Simulation summary

## Si diffusion along the Σ5 (210)[001] symmetric tilt grain boundary in bcc W
r²SCAN results
remark: this method missed its lab check; may depend on the cell's width
energy of the segregated solute minus that at its most stable site in bulk W: -2.29 eV

## Pt3 cluster adsorbed on clean RuO2(110), lowest-energy structure found, unreacted with the surface
PBEsol results
remark: the same calculation in r2SCAN+rVV10 missed its lab check; the slab's magnetism may be an artefact
island binding energy per atom with respect to well-separated adatoms (> 0 if bound): 1.01 eV
ΔE per atom relative to bulk metal: 1.73 eV

## MoBr4 adsorbed on the Si-terminated (110) face of Mo3Si after preadsorption of 3.7 N(CH3)2 species per nm², 1.35 nm² surface supercell
rev-vdW-DF2 results
remark: the layer rearranges into a higher form than its reference, and a lower one may exist; the search may have missed a lower arrangement of the layer
net QTAIM charge on the adsorbate: -1.07 e
adsorption-induced work function change: 1.01 eV
harmonic ν_max of the adsorbate: 232 cm-1

## ordered GeSe0.25S0.75 [No. 2], substitutional Bi impurity at the S site, ordered alloy, Wyckoff position 2i, coordinated by 3 Ge at an average distance of 2.43 Å
DD-RSH-CAM results
remark: this charge state isn't settled
shortest Bi–Ge bond length, q = +2: 2.80 angstrom
Bi off-site displacement, q = +2: 0.10 angstrom